DFT results

1. ErCoC (P42/mmc), +1.6% uniaxial strain along [100]: MACE-MPA-0 (machine-learned potential) atomic volume 14.8 Å^3/atom
2. RbBaHgBi (#216): TPSS electron effective mass m* 0.18 mₑ
3. TaS (P63/mmc): DFT (r2SCAN) ρ_calc 11.53 g/cm^3, average nearest-neighbor distance 2.516 Å, a-axis length 3.251 Å, cell length c 6.699 Å, average Ta-site bond length (6 nearest neighbors) 2.516 Å; vs measured: TaS (phase not stated): density 9.2 g/cm³
4. HfSnO₄ (#31): r2SCAN+rVV10 atomic volume 12.2 Å^3/atom
5. IrN2 (P21/c): HSEsol calculated min. direct gap 1.747 eV
6. Hg₃Sn₂Se₂Te₃ (#12): MACE-MPA-0 (machine-learned potential) (remark: without LO-TO splitting) ω_max(Γ) 154 1/cm
7. Sb₆TeSe₃ (#6), (100) plane strained biaxially by +1.2%: DFT (r2SCAN) maximum first-shell Se–neighbour separation r_max 3.813 Å, lattice strain Δd/d0 of the (100) planes -0.632 %
8. AgCdHgBSe4 (I-4), +3% uniaxial strain along [100], other dimensions held: DFT (r2SCAN) calculated band gap 0.19 eV